DFT results

## InGaZnO4 (amorphous), nearest metal to an H on metal at an O vacancy holding one H (charge +1)
LAK on r2SCAN geometries results
remark: such values missed their lab check; a learned potential made the glass; some sites aren't minima in HSE06; some sites include a lasting rearrangement of the glass
size of the quadrupole coupling C_Q of ⁶⁷Zn (mean over 17 sites where that is Zn): 21.8 MHz
size of the quadrupole coupling C_Q of ⁶⁷Zn (lowest of 17 sites where that is Zn): 8.1 MHz
size of the quadrupole coupling C_Q of ⁶⁷Zn (highest of 17 sites where that is Zn): 54.3 MHz
scatter (1σ) of the size of the quadrupole coupling C_Q of ⁶⁷Zn (over 17 sites where that is Zn): 9.9 MHz
size of the quadrupole coupling C_Q of ⁶⁷Zn (mean over the 12 sites where it's bonded to 3 O and 1 H): 21.0 MHz
size of the quadrupole coupling C_Q of ⁶⁷Zn (mean over the 4 sites where it's bonded to 4 O and 1 H): 16.2 MHz

## amorphous 1:3:2 indium-gallium-zinc oxide, metal with a share of the trapped electrons at an O vacancy holding one H (charge -1; with two electrons trapped on metals)
LAK on r2SCAN geometries results
remark: such values missed their lab check; a learned potential made the glass; most sites may ionize in a larger cell; some sites include a lasting rearrangement of the glass; most sites are probably less stable than at charge +1
size of the quadrupole coupling C_Q of ⁶⁷Zn (mean over 5 sites where that is Zn): 23.8 MHz
size of the quadrupole coupling C_Q of ⁶⁷Zn (lowest of 5 sites where that is Zn): 12.3 MHz
size of the quadrupole coupling C_Q of ⁶⁷Zn (highest of 5 sites where that is Zn): 45.7 MHz
scatter (1σ) of the size of the quadrupole coupling C_Q of ⁶⁷Zn (over 5 sites where that is Zn): 13.6 MHz

## amorphous In-Zn oxide (In:Zn = 1:3), nearest metal to an H on metal at an O vacancy holding one H (charge -1; with two electrons trapped on metals)
LAK on r2SCAN geometries results
remark: such values missed their lab check; a learned potential made the glass; most sites may ionize in a larger cell; some sites include a lasting rearrangement of the glass; most sites are probably less stable than at charge +1
size of the quadrupole coupling C_Q of ⁶⁷Zn (mean over 8 sites where that is Zn): 22.7 MHz
size of the quadrupole coupling C_Q of ⁶⁷Zn (lowest of 8 sites where that is Zn): 14.4 MHz
size of the quadrupole coupling C_Q of ⁶⁷Zn (highest of 8 sites where that is Zn): 34.7 MHz
scatter (1σ) of the size of the quadrupole coupling C_Q of ⁶⁷Zn (over 8 sites where that is Zn): 6.9 MHz

## indium zinc oxide (amorphous, 1 In per 2 Zn), metal atom (of those within 4 Å) whose 1s level changes most at interstitial H (charge +1)
LAK on r2SCAN geometries results
remark: such values missed their lab check; a learned potential made the glass; some sites aren't minima in HSE06; some sites include a lasting rearrangement of the glass
size of the quadrupole coupling C_Q of ⁶⁷Zn (mean over 4 sites where that is Zn): 23.9 MHz
size of the quadrupole coupling C_Q of ⁶⁷Zn (lowest of 4 sites where that is Zn): 16.8 MHz
size of the quadrupole coupling C_Q of ⁶⁷Zn (highest of 4 sites where that is Zn): 33.5 MHz
scatter (1σ) of the size of the quadrupole coupling C_Q of ⁶⁷Zn (over 4 sites where that is Zn): 7.6 MHz